DFT results

According to r²SCAN on HSE06 geometries, Ir on Al's site in alpha-Al2O3 in R-3c (charge +2, spin 1, about C1 symmetry) has a sum of Al atomic spin populations of 0.03 electrons, a sum of Ir atomic spin populations of 1.13 electrons and a sum of O atomic spin populations of 0.83 electrons. At the r²SCAN on HSE06 geometries level, Tc_Al in 2H-aluminium nitride (net charge -2, S = 2 spin state, roughly Cs-symmetric) shows a sum of Al atomic spin populations of 0.39 electrons, a sum of N atomic spin populations of 0.75 electrons and a sum of Tc atomic spin populations of 2.86 electrons.